Calculated properties

Formula; Space group; Theory; Remark; θD from elastic constants [K]
VMnFeGa; No. 216; PBEsol; -; 552.7
KNaCu2Te2; P-3m1; PBEsol; -; 232.1
Fe₄Co₆Ni₅Pd; No. 1; EAM (force field); -; 369.6
Ta₂Nb; No. 164; PBEsol; -; 267.4
HfRhPtIn; No. 119; PBEsol; -; 277.9
Cs₂AgBiI₅Br; No. 107; PET-MAD-S 1.6 (machine-learned potential); -; 121.3
TlHBr₂; No. 140; PBEsol; -; 125.1
ScNi₄Pt; No. 65; MACE-MPA-0 (machine-learned potential); -; 387.3
In₂Al₂PAs₃; No. 35; HSE06; -; 330.1
Ca₆SeTe₅; No. 12; SOGGA11; -; 244.4
K₃Ag₃SbAs; No. 160; r2SCAN; -; 167.3
ZrTiGe; No. 189; SevenNet-l3i5 (machine-learned potential); -; 292.6
Sn2Ge5C; Pm; PET-OMat-S (machine-learned potential); -; 280.7
BaCaRuAlO₆; No. 216; HSE06; not the ground state; 636.7
YScGa; No. 62; PBEsol; -; 285.9
BaSr₂Pd; No. 63; PBEsol; -; 146.0
Y₃Pt₂Cd₄; No. 12; PET-OMAD-S (machine-learned potential); -; 208.5
BaSiSe₃; No. 12; PBEsol; -; 168.2
ordered MgSe₀.₅S₀.₅; No. 42; PET-MAD-S 1.6 (machine-learned potential); -; 205.2
Rb₃LuSc₂Po₆; No. 12; HSE06; -; 156.3
Zr₃Ni; No. 63; PBEsol; -; 278.4
TaRuCu₃Pt; No. 160; MACE-MPA-0 (machine-learned potential); -; 273.0
BeZn₄S₅; No. 160; PBEsol; -; 390.5
Hf₄Zr₂CN₅; No. 12; PBEsol; -; 566.6